First-principles data

1. NbW2B4 (Immm): r²SCAN Re εr at 633 nm wavelength -15, ε″(633 nm) 26
2. TaMn2B4 (Immm, no. 71): r²SCAN Re εr at 633 nm wavelength 1.7, ε″(633 nm) 25
3. Mg3In3Sn (P63/m): r²SCAN Re εr at 633 nm wavelength -41, ε″(633 nm) 16
4. La8SiSe4S3 (R-3m): r2SCAN+rVV10 Re εr at 633 nm wavelength 0.53, ε″(633 nm) 4.0
5. TaPt2 (Cmcm): r²SCAN Re εr at 633 nm wavelength 22, ε″(633 nm) 15
6. HfPd5Ag2 (I4/mmm, no. 139): r²SCAN Re εr at 633 nm wavelength 3.7, ε″(633 nm) 27
7. Na2HfReO6 (I4/m, no. 87): r²SCAN Re εr at 633 nm wavelength 2.3, ε″(633 nm) 0.15
8. NbCo2Cu (P4/mmm): r²SCAN Re εr at 633 nm wavelength 5.9, ε″(633 nm) 51
9. Zr6AgSb2 (P-62m, no. 189): r²SCAN Re εr at 633 nm wavelength 2.4, ε″(633 nm) 21
10. TaRhZn (P63/mmc): r²SCAN Re εr at 633 nm wavelength -0.73, ε″(633 nm) 23
11. Mg15Si (P-6m2, no. 187): r²SCAN Re εr at 633 nm wavelength -32, ε″(633 nm) 15
12. Sc5Ru4Cu (P4/mmm, no. 123): r²SCAN Re εr at 633 nm wavelength 4.8, ε″(633 nm) 11
13. Y2Ge3 (P4/mbm): r²SCAN Re εr at 633 nm wavelength -8.1, ε″(633 nm) 25
14. TbCd3 (P63/mmc, no. 194): r²SCAN Re εr at 633 nm wavelength -9.0, ε″(633 nm) 14
15. MoGe (P213, no. 198): r²SCAN Re εr at 633 nm wavelength 13, ε″(633 nm) 14
16. LaMgAu2Al2 (P-3m1, no. 164): r²SCAN Re εr at 633 nm wavelength -0.93, ε″(633 nm) 13
17. LaPd4In2Ga (R-3m, no. 166): r²SCAN Re εr at 633 nm wavelength -7.9, ε″(633 nm) 7.8
18. cubic iron germanide: r²SCAN Re εr at 633 nm wavelength 11, ε″(633 nm) 22
19. HfTaNiSi2 (C2/m, no. 12): r²SCAN Re εr at 633 nm wavelength 5.6, ε″(633 nm) 20
20. Sc4Cu3Ag (Pmmm, no. 47): r²SCAN Re εr at 633 nm wavelength -2.6, ε″(633 nm) 6.8
21. Zn2InGa4 (Immm, no. 71): r²SCAN Re εr at 633 nm wavelength -47, ε″(633 nm) 29
22. Hf3ZrAs2P2 (P3m1): r²SCAN Re εr at 633 nm wavelength 3.0, ε″(633 nm) 16
23. Sc2WAl3 (P63/mmc, no. 194): r²SCAN Re εr at 633 nm wavelength 2.8, ε″(633 nm) 24
24. Ni2GaSi (P4/mmm): r²SCAN Re εr at 633 nm wavelength -2.3, ε″(633 nm) 19